Computed values

| crystal | space group | case | theory | remark | result |
|---|---|---|---|---|---|
| Ti3Cu2 | I4/mmm | P = 4 GPa | HSE03 | - | electronic density of states near the Fermi level (within about 0.2 eV) 0.822 states/eV per atom |
| Cu2SiSe3 | Imm2 | P = 2 GPa | PET-OMat-S (machine-learned potential) | - | mean atomic volume 20.7 Å³ per atom |
| Cu2ZnSiS4 | Pc | +2.4% biaxial (100) strain at constant perpendicular cell length | GGA-PBEsol | - | lowest q = 0 optical phonon frequency ν_opt (minus sign if imaginary) 70.23 cm^-1; ε_∞ (isotropic average) 7.776; static refractive index n(0) averaged over directions 2.788 |
| ZrAgSn | P63mc | - | r²SCAN | - | mean atomic volume 20.7 Å³ per atom |
| CaNi2AgZn2 | P-3m1 | - | GGA-PBEsol | - | elastic tensor component C33 75.45 GPa; elastic tensor component C44 32.70 GPa; Poisson's ratio ν_H in the Hill approximation 0.307; longitudinal wave speed c_L in a polycrystal 4.269 km s⁻¹; shear sound speed (polycrystalline) 2.252 km s⁻¹; θ_D^el 296.4 K |
| CsLiCdS2 | P3m1 | - | MS2 | - | formation energy -1.11 eV/atom |
| Pb5Se4Te | R-3m | -1% equibiaxial strain in (0001) | GGA-PBEsol | - | E(ε) − E(0) 1.320 meV/atom; mean in-plane stress (negative in compression) -0.726 GPa |
| BaSrCuAg | F-43m | - | PET-OMat-S (machine-learned potential) | - | Hill-averaged shear modulus G_H 10.58 GPa; Young's modulus (Voigt–Reuss–Hill average) 27.97 GPa; elastic tensor component C11 40.17 GPa; elastic tensor component C12 19.24 GPa; elastic tensor component C44 10.66 GPa; Poisson's ratio ν_H in the Hill approximation 0.322 |
| BaSr2CaTe4 | Cmmm | - | HSE | - | computed E_g 2.32 eV |
| YSeI | Pmmn | -3% biaxial strain in the (001) plane | MACE-MPA-0+D3(BJ) (machine-learned potential) | without LO-TO splitting | highest-frequency Γ mode without LO–TO splitting 231 cm^-1 |
| Mn6FeCoNi4 | I4/mmm | - | PET-OMat-S (machine-learned potential) | - | mean atomic volume 12.1 Å³ per atom |
| MnAu2Ga | Fm-3m | +2.4% [110] uniaxial strain, lateral dimensions fixed | DFT-LDA | - | magnetization M 0.98 μB/atom |
| Sc2GaAlN4 | P4/mmm | +2.4% equibiaxial strain in (001) | r2SCAN50 | - | computed E_g 4.49 eV |
| CuAu5 | Cmmm | - | vdW-DF3-opt2 | - | electronic density of states near the Fermi level (within about 0.2 eV) 0.268 states/eV per atom |
| Ba2SnBiO6 | Fm-3m | - | GGA-PBEsol | - | mean atomic volume 15.3 Å³ per atom |
| Zn2Ga2O5 | R3m | +3% equibiaxial strain in (10-10) | HSE | - | mean atomic volume 11.2 Å³ per atom |
| Sn7STe6 | R-3m | - | PET-OMAD-S (machine-learned potential) | - | lowest q = 0 optical phonon frequency ν_opt (minus sign if imaginary) 18.76 cm^-1 |
| SrZn2P4 | I4/mmm | - | mBEEF | - | electronic density of states near the Fermi level (within about 0.2 eV) 0.261 states/eV per atom |
| Rh2AlB2 | I4/mmm | - | r²SCAN | - | ρλ along the c-axis 31.51 10⁻¹⁶ Ω m² |
| SrNiSi | P4/nmm | - | r²SCAN | - | computed E_g 0.00 eV |
| WAlS4 | Cmmm | [100], [001] shear strain component = +3.6% | HSE | without LO-TO splitting | highest-frequency Γ mode without LO–TO splitting 462 cm^-1 |
| ZrAuCuSn | F-43m | - | HSE | - | electronic density of states near the Fermi level (within about 0.2 eV) 0.331 states/eV per atom |
| KNaCaSn | F-43m | - | GGA-PBEsol | - | mean atomic volume 30.1 Å³ per atom |
| RbLuO2 | P63/mmc | - | PET-OMAD-S (machine-learned potential) | - | bulk elastic modulus 99 GPa |